First-principles data

HSE06-D3(BJ)//r2SCAN+rVV10 predicts that the etch step (*Ge)(*GeF)GeF2 + HF(g) → (*Ge)GeF3 + *GeHF (HF breaking the Ge-Ge chain bond; once the site has reacted with 1 F2) on Ge(110) with a single fluorine atom chemisorbed on each first-layer germanium atom (cell area 1.36 nm²) (remark: r2SCAN+rVV10 missed its lab check on barriers) has an activation barrier (from the adsorbed state) of 1.59 eV, a transition-state energy (relative to the separated reactants) of 1.25 eV and a reverse barrier of 1.48 eV.

rev-vdW-DF2//r2SCAN+rVV10 predicts that the etch step HBr(g) → Br (on 1 Zr) + H (on 1 O) (HBr splitting its H-Br bond, starting over Zr and O) on monoclinic ZrO2(-111), hydroxylated, with 2.3 terminal and 2.3 μ-OH and 2.3 H2O per nm² (cell area 1.33 nm²) (remark: not checked against measurements) has an activation barrier (from the adsorbed state) of 0.09 eV, a transition-state energy (relative to the separated reactants) of -0.29 eV, a reverse barrier of 1.12 eV and an overall barrier (largest rise from any state to a later one) of 0.09 eV.

RPBE//r2SCAN+rVV10 gives the reaction O-H* + O-Ni(C5H5)* → (O)2Ni* + CpH (later ligand exchange; following O-H* + NiCp2 → O-Ni(C5H5)* + CpH; the grafted Ni is bonded to one O and one OH of the surface) on amorphous SiO2 with 4.1 OH per nm² (1.45 nm² cell) (remark: r2SCAN+rVV10 missed its lab check on barriers; a higher saddle may lie on the way; a lower path may exist; one patch of a glass that a learned potential made) an activation barrier of 1.36 eV, a reverse barrier (from the adsorbed products) of 0.52 eV and an overall barrier (largest rise from any state to a later one, desorption included) of 1.36 eV.

RPBE//r2SCAN+rVV10 gives the ligand transfer F* + CH3COOH → CH3COO* + HF, which hands CH3COO to a top Hf atom (originally bonded to 5 F and 3 O) on F-terminated m-HfO2(-111) (18.3 F nm⁻²) (1.31 nm² supercell) (remark: r2SCAN+rVV10 missed its lab check on barriers; a lower path may exist; other bonds change too; the saddle may be that of another motion; the starting site has a lower form; the surface is metastable, as it has a lower form) an activation barrier (from the adsorbed state) of 2.00 eV, a transition-state energy (relative to the separated reactants) of 1.70 eV and a reverse barrier (from the adsorbed products) of 0.72 eV.

HSE06-D3(BJ)//r2SCAN+rVV10 gives the etch step H(g) → H (on its neighbour Si), with the surface's Si-Si parted (the first reaction of H• near the Si-Si back bond of (*Ge)(*GeCl)(*Si)SiCl) on Si0.5Ge0.5(100)-(2×1) slab with every dimer atom bonded to a single Cl (1.22 nm² supercell) (remark: this method missed its lab check on barriers; a lower path may exist; another bond may react more easily; one random arrangement of the alloy; semilocal DFT tends to lower or remove radicals' barriers; the saddle may be that of another motion) an activation barrier (from the adsorbed state) of 0.06 eV, a transition-state energy (relative to the separated reactants) of 0.03 eV, a reverse barrier of 0.98 eV and an overall barrier (largest rise from any state to a later one) of 0.06 eV.

rev-vdW-DF2//r2SCAN+rVV10 gives the ligand transfer F* + SiI4 → I* + SiFI3, which hands I to a top La atom (originally bonded to 9 F) on (0001) LaF3 (1.33 nm² supercell) (remark: r2SCAN+rVV10 missed its lab check on barriers; other bonds change too) an activation barrier (from the adsorbed state) of 0.53 eV, a transition-state energy (relative to the separated reactants) of -0.09 eV, a reverse barrier (from the adsorbed products) of 1.14 eV and an overall barrier (largest rise from any state to a later one, desorption included) of 0.67 eV.

RPBE//r2SCAN+rVV10 gives the etch step (*N)2(*NH)SiF + HF(g) → (*N)2SiF2···*NH2 (HF adding across the Si-N back bond (to *NH); biaxially strained by +4%) on β-Si3N4(0001) with 6.0 NH2 and 6.0 NH per nm² (1.62 nm² cell) (remark: r2SCAN+rVV10 missed its lab check on barriers; a higher saddle may lie on the way) an activation barrier (from the adsorbed state) of 1.52 eV.

rev-vdW-DF2//r2SCAN+rVV10 predicts that the reaction P(SiH3)3(g) + Cl* → P(SiH3)2* + SiH3Cl(g) (exchange with a surface group; the two bonds swap partners) at a surface Si atom on Cl-covered Si(001)-2×1 (2.36 nm² cell) (remark: not checked against measurements) has an activation barrier (from the adsorbed state) of 1.18 eV, a transition-state energy (relative to the separated reactants) of 0.83 eV and a reverse barrier (from the adsorbed products) of 0.62 eV.

ωB97M-V//r2SCAN+rVV10 predicts that the reaction (O)2Ti(NMe2)2* + H2O → (O)2Ti(NMe2)(OH)* + HNMe2 (co-reactant's ligand exchange; following O-H* + Ti(NMe2)4 → O-Ti(NMe2)3* + HNMe2 and then O-H* + O-Ti(NMe2)3* → (O)2Ti(NMe2)2* + HNMe2; the grafted Ti is bonded to two O of the surface) on hydroxylated anatase TiO2(001) with 4.7 terminal OH/nm² (1.28 nm² supercell) (remark: r2SCAN+rVV10 missed its lab check on barriers; other bonds change too; the starting fragment isn't quite the equation's) has an activation barrier (from the adsorbed state) of 0.85 eV.

HSE06-D3(BJ)//r2SCAN+rVV10 predicts that the ligand transfer F* + GeCl4 → Cl* + GeFCl3, which hands Cl to a top Sn atom (originally bonded to 6 F) on (001) SnF4 (1.65 nm² supercell) (remark: r2SCAN+rVV10 missed its lab check on barriers) has an activation barrier (from the adsorbed state) of 1.01 eV, a transition-state energy (relative to the separated reactants) of 0.66 eV, a reverse barrier (from the adsorbed products) of 1.38 eV and an overall barrier (largest rise from any state to a later one, desorption included) of 1.01 eV.

HSE06-D3(BJ)//r2SCAN+rVV10 predicts that the ligand transfer O* + POCl3 → O-POCl2* + Cl*, which hands Cl to a top Mg atom (originally bonded to 5 O) on clean MgO(100) slab (1.41 nm² supercell) (remark: not checked against measurements; a lower path may exist) has an activation barrier (from the start of the path) of 0.32 eV, a transition-state energy (relative to the separated reactants) of -0.61 eV, a reverse barrier of 1.49 eV and an overall barrier (largest rise from any state to a later one) of 0.32 eV.

RPBE//r2SCAN+rVV10 predicts that the reaction O-H* + SiH3Me → O-SiH2Me* + H2 (first ligand exchange) on α-Al2O3(0001) hydroxylated to 15.3 bridging OH/nm² (cell area 1.37 nm²) (remark: r2SCAN+rVV10 missed its lab check on barriers; a higher saddle may lie on the way) has an activation barrier (from the adsorbed state) of 1.67 eV, a transition-state energy (relative to the separated reactants) of 1.84 eV, a reverse barrier (from the adsorbed products) of 1.83 eV and an overall barrier (largest rise from any state to a later one, desorption included) of 1.84 eV.